Simulation summary

Within DFT-HSE06, a missing silicon atom in sinoite (disilicon dinitride oxide) (spin magnetic moments of 1 and 0 μB in charge states -1 and -2, respectively, metastable in charge state -1) (remark: one charge is never the lowest (negative U)) is found to have an offset ΔQ of the potential energy curve minima for charge states -1 and -2 of 1.47 amu^½ Å and a maximum displacement of any atom between the q = -1 and q = -2 geometries of 0.13 Å.
Within r²SCAN + T-matrix and Boltzmann transport, substitutional arsenic on the boron site in zinc blende boron phosphide (charge state +1, 1 unpaired electron, free-carrier scattering neglected) (remark: this method missed its lab check on dopants that give free carriers; leaves out scattering by the defect's spin or reorientation) is found to have a number density of defects degrading the 300 K lattice thermal conductivity by 10% of 1.1e+18 cm⁻³ and a number density of defects degrading the 300 K lattice thermal conductivity by 50% of 2.9e+19 cm⁻³.